## Cu2ZnSnTe2Se2 (space group C2)
r2SCAN results
calculated band-gap energy: 0.1 eV

## rock salt YAs
PBEsol results
ρ(300 K) for 8 nm × 8 nm wire: 70.1 uOhm cm